First-principles data

r²SCAN+D3(BJ) gives a 2D slab of S4Sb6Se2Te3 (Cm) (1 layer) a me* of 0.15 m0. DFT-r2SCAN gives Ga2MgTe4 (C2) an atomic volume of 32.6 Å^3/atom. PET-OMat-S (machine-learned potential) predicts that the (11-20) surface of LaNiCu2 (R3m) (4.1 Å film) has a γ_surf of 1.24 J m-2. DFT-r2SCAN predicts that rock-salt gallium(III) nitride (110) (10.5 Å film) has an ionization potential (IP) of 4.88 eV. In experiments on GaN (P63mc), the ionisation energy is 7.5 eV (p-type; sum of electron affinity and band gap).